At the PET-MAD-S 1.6 (machine-learned potential) level, Ti5ZnAl4 [P4/mmm] shows an energy of formation of -0.4 eV/atom.

According to DFT-r2SCAN, KBC [P-6m2] has a shear modulus (Hill average) of 103.0 GPa, a Young's modulus (Hill average) of 243.6 GPa, an elastic constant C11 of 398.5 GPa, an elastic constant C12 of 68.18 GPa and an elastic constant C13 of -2.12 GPa.

According to DFT-HSE06, scandium oxysulfide [P-3m1] (+3% (0001) biaxial strain, out-of-plane dimension fixed) has a calculated band gap of 3.2 eV.

According to DFT-HSE06, Ga5AlP4Sb2 [Pmm2] has a volume of 23 Å³/atom.